Simulation summary

crystal  space group  system  method  remark  ΔEf [eV/atom]
CsKAl2F8  P-4m2  1 + 1 superlattice  DFT (PBEsol)  -  -3.21
ordered Zr0.5Ti0.5N  C2/m  -  r2SCAN+rVV10  doubtful: it includes the strain energy of another functional's geometry  -2.01
NaAgIn2Se4  Pc  2 + 2 superlattice  DFT-LDA  doubtful: it includes the strain energy of another functional's geometry  -0.55
Ga2NP  P3m1  -  r2SCAN meta-GGA  doubtful: it includes the strain energy of another functional's geometry  -0.30